Simulation summary

| crystal | space group | case | functional | remark | result |
|---|---|---|---|---|---|
| WC | P-6m2 | Cu migration by the vacancy mechanism, on C's site, paired with a vacancy of C | HSE06 on r²SCAN geometries | not checked against measurements; a hybrid on so coarse a k-mesh is unreliable in a metal; activation energies built on it missed their lab check | in-plane migration barrier, (001) plane 3.02 eV |
| theta-Al$_{2}$O$_{3}$ | - | diffusion of the Si$_{\mathrm{Al}}$-V$_{\mathrm{Al}}$ complex, path: the lowest for long-range travel along one line, charge -2 | r2SCAN | not checked against measurements | migration energy ΔE$_{m}$ 3.33 eV |
| cubic ZrN | No. 225 | Ti diffusing interstitially | RPBE on r²SCAN geometries | not checked against measurements | 3D migration barrier 0.60 eV; transition-state solution energy of Ti, highest saddle, vs. elemental bulk Ti 8.60 eV |
| trigonal Pt$_{2}$Al$_{3}$ | No. 164 | Pt on Al's site paired with one Al vacancy | PBEsol | the same calculation in r2SCAN missed its lab check on diffusion in compounds; its lowest form is 2 × Al vacancy plus Pt interstitial; a lower path may exist | activation energy for migration along [001] 1.37 eV; Q∥c (formation plus migration), stoichiometric crystal at 300 °C 5.52 eV; E$_{TS}$ for migration along [001], with the unreconstructed defect as the energy zero 1.14 eV |